Computed values

crystal  system  theory  remark  seg. energy w.r.t. film centre (negative = favourable) [eV per N]
vacuum-separated ZrO₂ (001) slab containing 6 cation planes and constructed from the non-centrosymmetric orthorhombic structure (space group Pca2_1)  polar axis c, 1×2 cell, with 2 × (OH⁻ added on the positive face and H⁺ added on the negative face), doped with 1 N for O and 1 F for O per 53 Å² cell, dopants in the outermost cation layer at the polarization's negative face  one-shot HSE06 on r²SCAN+rVV10 orbitals and geometries  the same calculation in r2SCAN+rVV10 missed its lab check  -1.486